Simulation summary

## YGa2/ZnTe(001) contact
r²SCAN results
interface energy E_int: 0.02 J/m²